HISS run on Pd3AgCu2 in P-3m1, +2.4% shear deformation between [11-20] and [0001] finished: calculated E_g = 0.00 eV